{"compound": "otherwise hydrogen-covered InN(0001) surface", "system": "reaction SiH3* + H* → SiH4(g) (recombinative desorption) at two neighbouring top atoms (In-SiH3 and In-H), 0.75 ML H coverage, 1.30 nm² surface cell", "method": "transition-state theory on rev-vdW-DF2//r2SCAN+rVV10", "remark": "r2SCAN+rVV10 missed its lab check on barriers; its electronic state is in doubt", "log10 of the rate coefficient for crossing the barrier, in s⁻¹, at 400 °C": 4.7, "log10 of the rate coefficient for crossing the barrier, in s⁻¹, at 550 °C": 6.1, "log10 of the rate coefficient for crossing the barrier, in s⁻¹, at 700 °C": 7.1}
{"compound": "β-Si3N4(0001) with NH2 at 6.0 × 10¹⁴ cm⁻² and NH at 6.0 × 10¹⁴ cm⁻²", "system": "reaction N-GaMe2* + NH3 + NH3 → N-GaMe(NH2)* + CH4 + NH3 (co-reactant's ligand exchange; following N-H* + GaMe3 → N-GaMe2* + CH4; the grafted Ga is bonded to one N and one NH2 of the surface), in-plane supercell area of 1.50 nm²", "method": "transition-state theory on rev-vdW-DF2//r2SCAN+rVV10", "remark": "r2SCAN+rVV10 missed its lab check on barriers", "log10 of the rate constant (s⁻¹) for reaction from the adsorbed state at 100 °C": -8.4, "log10 of the rate constant (s⁻¹) for reaction from the adsorbed state at 200 °C": -4.4, "log10 of the rate constant (s⁻¹) for reaction from the adsorbed state at 300 °C": -1.7, "log10 of the rate constant (s⁻¹) for reaction from the adsorbed state at 400 °C": 0.1}
{"compound": "AlN (10-10) surface, OH:Al = 1:1 and H:N = 1:1 in the top layer, OH on Al and H on N", "system": "reaction O-H* + Ti(NMe2)4 → O-Ti(NMe2)3* + HNMe2 (first ligand exchange), A = 0.93 nm² per surface cell", "method": "transition-state theory on ωB97M-V//r2SCAN+rVV10", "remark": "r2SCAN+rVV10 missed its lab check on barriers; a lower path may exist", "log10 of the rate constant in s⁻¹ from the adsorbed state at 100 °C": 9.5, "log10 of the rate constant in s⁻¹ from the adsorbed state at 200 °C": 10.0, "log10 of the rate constant in s⁻¹ from the adsorbed state at 300 °C": 10.4, "log10 of the rate constant in s⁻¹ from the adsorbed state at 400 °C": 10.6}
{"compound": "α-cristobalite SiO2(101) with a single-silanol density of 4.9 nm⁻²", "system": "reaction O-SiH2(SiH3)* + H2O → O-SiH2(OH)* + SiH4 (co-reactant's ligand exchange; following O-H* + Si3H8 → O-SiH2(SiH3)* + SiH4; the grafted Si is bonded to one O of the surface), in-plane supercell area of 1.63 nm²", "method": "transition-state theory on HSE06-D3(BJ)//r2SCAN+rVV10", "remark": "r2SCAN+rVV10 missed its lab check on barriers", "log10 of the rate constant (s⁻¹) for reaction from the adsorbed state at 300 °C": -1.7, "log10 of the rate constant (s⁻¹) for reaction from the adsorbed state at 400 °C": 0.2}
{"compound": "bare Rh(111)", "system": "reaction SiMe3* → SiMe2* + Me* (further dissociation; following SiMe3(NMe2) → SiMe3* + NMe2*; the grafted Si is bonded to one Rh of the surface), 0.99 nm² cell", "method": "transition-state theory on rev-vdW-DF2//r2SCAN+rVV10", "remark": "not checked against measurements; its electronic state is in doubt; r2SCAN+rVV10's magnetism here may be an artefact", "log10 of the rate coefficient for crossing the barrier, in s⁻¹, at 100 °C": 10.6, "log10 of the rate coefficient for crossing the barrier, in s⁻¹, at 200 °C": 10.9, "log10 of the rate coefficient for crossing the barrier, in s⁻¹, at 300 °C": 11.1, "log10 of the rate coefficient for crossing the barrier, in s⁻¹, at 400 °C": 11.3}
{"compound": "Nb(110) with 0.8 F per nm² on its terrace", "system": "etch step *NbF3 + *F → NbF4(g) (the Nb is an adatom, and takes F from the terrace), 1.23 nm² cell", "method": "transition-state theory on RPBE//r2SCAN+rVV10", "remark": "not checked against measurements; a higher saddle may lie on the way; the products lie above the transition state", "log10 of the rate coefficient for barrier crossing in s⁻¹ at 25 °C": 8.2, "log10 of the rate coefficient for barrier crossing in s⁻¹ at 250 °C": 10.3}
{"compound": "otherwise H-covered Si(001)-2×1", "system": "reaction C3H7* → H* + C3H6(g) (β-hydride elimination; the group's β H atom goes to the Si atom that bore the alkyl) at the two atoms of one dimer (Si-C3H7 and Si-H), 2.36 nm² cell", "method": "transition-state theory on HSE06-D3(BJ)//r2SCAN+rVV10 with a CCSD(T) cluster correction", "remark": "not checked against measurements", "log_10 of the elementary rate constant k in s⁻¹ for passage over the barrier at T = 400 °C": -11.3, "log_10 of the elementary rate constant k in s⁻¹ for passage over the barrier at T = 600 °C": -5.6, "log_10 of the elementary rate constant k in s⁻¹ for passage over the barrier at T = 800 °C": -1.9, "log_10 of the elementary rate constant k in s⁻¹ for passage over the barrier at T = 1000 °C": 0.6}
{"compound": "H-terminated Ge(001)-(2×1) except at the reaction site", "system": "reaction F* + H* → HF(g) (recombinative desorption) at the two atoms of one dimer (Ge-F and Ge-H), A = 2.56 nm² per surface cell", "method": "transition-state theory on r2SCAN+rVV10", "remark": "this method missed its lab check on barriers", "log10 of the rate coefficient for crossing the barrier, in s⁻¹, at 300 °C": -2.0, "log10 of the rate coefficient for crossing the barrier, in s⁻¹, at 400 °C": 0.3, "log10 of the rate coefficient for crossing the barrier, in s⁻¹, at 500 °C": 2.0}
{"compound": "Si0.5Ge0.5(100) surface with OH on the Si atom and H on the Ge atom of every dimer, on alternating sides of the dimer row", "system": "etch step (*Ge)(*GeH)(*Si)Si(OH) + H2O(g) + H2O(g) → (*Ge)(*Si)Si(OH)2 + *GeH2 + H2O(g) (H2O breaking the Si-Ge dimer bond, with a second H2O as the proton's relay), Si site with initial bond lengths Si–O 1.66 Å, Si–Si 2.36 Å, Si–Ge 2.40 and 2.46 Å, cleavage of the 2.46 Å bond, 1.22 nm² surface cell", "method": "transition-state theory on HSE06-D3(BJ)//r2SCAN+rVV10 with a ωB97M-V cluster correction", "remark": "r2SCAN+rVV10 missed its lab check on barriers; a higher saddle may lie on the way; one random arrangement of the alloy", "log10 of the rate constant in s⁻¹ for reaction from the adsorbed state at 25 °C": -7.4, "log10 of the rate constant in s⁻¹ for reaction from the adsorbed state at 250 °C": 0.4}
{"compound": "clean Pt(111)", "system": "reaction F* + SiMe3* → SiMe3F (ligand's removal by a reducing agent's fragment; following SiMe3F → SiMe3* + F*; the grafted Si is bonded to one Pt of the surface), A = 1.07 nm² per surface cell", "method": "transition-state theory on rev-vdW-DF2//r2SCAN+rVV10", "remark": "not checked against measurements; its electronic state is in doubt", "log10 of the rate coefficient for crossing the barrier, in s⁻¹, at 100 °C": 7.6, "log10 of the rate coefficient for crossing the barrier, in s⁻¹, at 200 °C": 8.7, "log10 of the rate coefficient for crossing the barrier, in s⁻¹, at 300 °C": 9.5, "log10 of the rate coefficient for crossing the barrier, in s⁻¹, at 400 °C": 10.0}
{"compound": "hydroxylated wurtzite ZnO(0001), with 5.6 bridging OH per nm²", "system": "reaction O-H* + InCl3 → O-InCl2* + HCl (first ligand exchange), 1.08 nm² cell", "method": "transition-state theory on rev-vdW-DF2//r2SCAN+rVV10", "remark": "r2SCAN+rVV10 missed its lab check on barriers; the polar slab has an unscreened field; the products lie above the transition state; the saddle may be that of another motion", "common logarithm of the barrier-crossing rate constant in s⁻¹, starting from an intermediate, T = 100 °C": -12.9, "common logarithm of the barrier-crossing rate constant in s⁻¹, starting from an intermediate, T = 200 °C": -7.0, "common logarithm of the barrier-crossing rate constant in s⁻¹, starting from an intermediate, T = 300 °C": -3.1, "common logarithm of the barrier-crossing rate constant in s⁻¹, starting from an intermediate, T = 400 °C": -0.4}
{"compound": "chlorinated α-Al2O3 (0001) surface with 5.1 terminal Cl and 5.1 bridging OH groups per square nanometre", "system": "reaction O-H* + SiH(NMe2)3 → O-SiH(NMe2)2* + HNMe2 (first ligand exchange), A = 1.37 nm² per surface cell", "method": "transition-state theory on RPBE//r2SCAN+rVV10", "remark": "r2SCAN+rVV10 missed its lab check on barriers", "log10 of the rate coefficient in s⁻¹ for the barrier crossing out of an intermediate at 100 °C": -51.2, "log10 of the rate coefficient in s⁻¹ for the barrier crossing out of an intermediate at 200 °C": -37.6, "log10 of the rate coefficient in s⁻¹ for the barrier crossing out of an intermediate at 300 °C": -28.7, "log10 of the rate coefficient in s⁻¹ for the barrier crossing out of an intermediate at 400 °C": -22.5}
{"compound": "hydroxylated monoclinic HfO2(-111) surface bearing 2.3 terminal OH and 2.3 bridging OH per nm²", "system": "reaction O-H* + Ge2H6 → O-GeH3* + GeH4 (first ligand exchange; GeH3 = germyl), in-plane supercell area of 1.31 nm²", "method": "transition-state theory on r2SCAN+rVV10", "remark": "this method missed its lab check on barriers", "log10 of the rate constant (s⁻¹) for reaction from the adsorbed state at 300 °C": 2.0, "log10 of the rate constant (s⁻¹) for reaction from the adsorbed state at 400 °C": 3.5}
{"compound": "clean Al(111)", "system": "reaction W(CO)6 → W(CO)5* + CO* (dissociative adsorption), A = 1.10 nm² per surface cell", "method": "transition-state theory on r2SCAN+rVV10", "remark": "this method missed its lab check on barriers", "log10 of the rate constant in s⁻¹ from the adsorbed state at 300 °C": 9.1, "log10 of the rate constant in s⁻¹ from the adsorbed state at 400 °C": 9.3}
{"compound": "Pd(111) with a terrace Br coverage of 1.0 nm⁻²", "system": "etch step *Pd + *Br → PdBr(g) (the Pd is an adatom, and takes Br from the terrace), surface area of 1.05 nm² per cell", "method": "transition-state theory on r2SCAN+rVV10", "remark": "not checked against measurements; a higher saddle may lie on the way; r2SCAN+rVV10's magnetism here may be an artefact; the products lie above the transition state", "log10 of the rate coefficient for barrier crossing in s⁻¹ at 25 °C": 10.1, "log10 of the rate coefficient for barrier crossing in s⁻¹ at 250 °C": 11.1, "log10 of the rate coefficient for barrier crossing in s⁻¹ at 600 °C": 11.6}
{"compound": "otherwise clean In0.5Ga0.5As(110)", "system": "reaction H* + H* → H2(g) (recombinative desorption) at two bonded surface atoms (Ga-H and As-H), 1.46 nm² cell", "method": "transition-state theory on RPBE//r2SCAN+rVV10", "remark": "r2SCAN+rVV10 missed its lab check on barriers; a higher saddle may lie on the way; one random arrangement of the alloy", "log10 of the rate coefficient for crossing the barrier, in s⁻¹, at 400 °C": 4.7, "log10 of the rate coefficient for crossing the barrier, in s⁻¹, at 550 °C": 6.2, "log10 of the rate coefficient for crossing the barrier, in s⁻¹, at 700 °C": 7.3}